We ran r2SCAN+D4 on the (10-14) surface of Bi4GeTe7 (P-3m1) and found that its surface energy is 0.4 J/m2.